Y8As3PSe3 [R-3m, No. 166] | r²SCAN+rVV10 | small-sphere absorption in water over the 400–700 nm range: 15 μm²/μm³ | small-sphere absorption in water over the 700–1350 nm range: 17 μm²/μm³